First-principles data

crystal & method & remark & result \\
\hline
bilayer Li2Pt(OH)6 & r2SCAN+rVV10 & - & work of separation 0.772 J/m²; shear stiffness 194 GPa/nm; gap between the layers' outermost nuclei 0.799 Å \\
cubic ZnGa$_{2}$O$_{4}$(110)/cubic PtP$_{2}$(110) junction, lattice match 2 & r2SCAN+rVV10 & - & work of separation 1.47 J/m²; shortest distance across 2.15 Å; interface dipole 0.625 eV \\
cubic Ti$_{3}$InN(110)/orthorhombic LaRh(010) junction & r2SCAN+rVV10 & - & work of separation 2.85 J/m²; shortest distance across 2.51 Å; contact potential 0.564 eV \\
monoclinic SrGa$_{4}$O$_{7}$(100)/cubic SrN$_{2}$O$_{6}$(111) junction & r2SCAN+rVV10 & - & work of separation 0.787 J/m²; shortest distance across 2.03 Å; interface dipole -0.531 eV \\
P63mc CdSe(10-10) on C2/c SrSiO3(10-1) & r2SCAN+rVV10 & - & work of separation 0.520 J/m²; shortest distance across 2.18 Å; interface dipole 0.441 eV \\
orthorhombic Ta$_{3}$N$_{5}$(110)/cubic Sr$_{3}$BiN(100) junction & r2SCAN+rVV10 & - & work of separation 1.99 J/m²; shortest distance across 1.84 Å; interface dipole 1.85 eV \\
R-3m Ge4As2Te7(0001) on R-3 BaSnF6(11-20) & r2SCAN+rVV10 & - & work of separation 0.215 J/m²; shortest distance across 3.04 Å; interface dipole 0.0607 eV \\
cubic Cu(111)/hexagonal Zr$_{3}$Al$_{3}$C$_{5}$(0001) junction & r2SCAN+rVV10 & - & work of separation 2.97 J/m²; shortest distance across 2.43 Å; contact potential 2.12 eV \\
hexagonal Pt$_{2}$Si$_{3}$(0001)/cubic ThTe(110) junction & r2SCAN+rVV10 & - & work of separation 2.12 J/m²; shortest distance across 2.80 Å; contact potential 1.85 eV \\
Fm-3m Mg2Sn(110) on P42/mnm SnO2(110) & r2SCAN+rVV10 & - & work of separation 2.09 J/m²; shortest distance across 2.04 Å; interface dipole -1.35 eV \\
cubic Al(111)/cubic Ca$_{3}$BiN(110) junction, lattice match 2 & r2SCAN+rVV10 & this method failed a lab check: work of separation & work of separation 0.771 J/m² \\
cubic RbCl(110)/cubic BeSe(110) junction, lattice match 2 & r2SCAN+rVV10 & - & work of separation 0.184 J/m²; shortest distance across 3.39 Å; interface dipole -0.440 eV \\
cubic Pd$_{3}$Sn(100)/tetragonal AgIn$_{5}$Se$_{8}$(001) junction & r2SCAN+rVV10 & this method failed a lab check: work of separation & work of separation 1.47 J/m² \\
tetragonal VNi$_{3}$(101)/cubic InAs(110) junction & r2SCAN+rVV10 & this method failed a lab check: work of separation & work of separation 3.28 J/m² \\
cubic CaO(100)/cubic ZnSe(110) junction & r2SCAN+rVV10 & - & work of separation 0.432 J/m²; shortest distance across 1.96 Å; interface dipole -1.54 eV \\
cubic ThSe(100)/hexagonal Ru(10-10) junction & r2SCAN+rVV10 & - & work of separation 3.52 J/m²; shortest distance across 2.57 Å; contact potential -2.11 eV \\
Pmmn Ag3Sn(100) on Imm2 Cu2GeTe3(010) & r2SCAN+rVV10 & - & work of separation 0.874 J/m²; shortest distance across 2.58 Å; contact potential -0.0979 eV \\
Pnma Ru4Si3(001) on P4/mmm MnIr(112) & r2SCAN+rVV10 & - & work of separation 5.75 J/m²; shortest distance across 2.42 Å; contact potential 0.368 eV \\
cubic YRh$_{2}$(110)/W(110) (Im-3m) junction & r2SCAN+rVV10 & - & work of separation 4.80 J/m²; shortest distance across 2.41 Å; contact potential -0.796 eV \\
rhombohedral NaHF$_{2}$(01-12)/InSe(0001) (P6$_{3}$/mmc) junction & r2SCAN+rVV10 & - & work of separation 0.197 J/m²; shortest distance across 3.14 Å; interface dipole -0.175 eV \\
cubic RhSi(100)/cubic TaN(100) junction & r2SCAN+rVV10 & - & work of separation 2.35 J/m²; shortest distance across 2.46 Å; contact potential 1.45 eV \\
hexagonal WN(10-10)/cubic Cu(100) junction, lattice match 4 & r2SCAN+rVV10 & - & work of separation 1.78 J/m²; shortest distance across 2.02 Å; contact potential 0.428 eV \\
tetragonal Nb$_{5}$Te$_{4}$(100)/monoclinic PbTi$_{3}$O$_{7}$(100) junction & r2SCAN+rVV10 & this method failed a lab check: work of separation & work of separation 0.561 J/m² \\
R-3m LiRhO2(0001) on Fm-3m AgCl(110) & r2SCAN+rVV10 & - & work of separation 0.993 J/m²; shortest distance across 2.15 Å; interface dipole -2.60 eV \\